Simulation summary

Q: What does HSE06 hybrid DFT give for Sr2HfSnO6 in Fm-3m (on the lattice of Sr2HfGeO6)?
A: The calculated smallest direct gap is 6.899 eV.

Q: What does WC give for Sn2CGe in R3m?
A: The volume is 22.5 Å³ per atom.

Q: What does DFT (PBEsol) give for Fe3Ni3C2 in C2 (-4.5% uniaxial strain along [001])?
A: The volume is 9.5 Å³ per atom.

Q: What does PET-OMat-S (machine-learned potential) give for FeGa4 in Im-3m?
A: The shear modulus (Hill average) is 45.05 GPa, the Young's modulus (Hill average) is 115.4 GPa, the elastic constant C11 is 142.2 GPa, the elastic constant C12 is 60.48 GPa, the elastic constant C44 is 48.08 GPa and the highest zone-centre vibration of the computed cell is 312.5 cm⁻¹.